Simulation summary

Zr2CN (Fmmm)
functional: SCAN
remark: doubtful: it includes the strain energy of another functional's geometry
energy relative to the Pmmn order: -0.344 meV/atom